## (21-31) twin boundary in hcp Ru with Cl solute, one solute atom per 0.93 nm²
RPBE results
remark: the same calculation in r2SCAN missed its lab check
segregation energy from a substitutional site in bulk Ru (negative if bound) (most stable site): -2.21 eV